First-principles data

| crystal | case | theory | remark | Fermi-referenced Ru 3d5/2 XPS binding energy calibrated to a single measured peak [eV] | Ru 3d5/2 binding energy shift relative to the substrate peak [eV] |
|---|---|---|---|---|---|
| bare Ru(0001) | surface Ru atom (bonded to 9 Ru, and to Al of the adsorbate; level with the adsorbate-free surface's top heavy atom) beside intact adsorbed AlEt3, coverage 0.99 per nm² | PBEsol ΔSCF on r²SCAN+rVV10 geometries | its lab check passed, but had no case like this; partly dissociated, with a bond stretched by over 18% | 279.55 | -0.44 |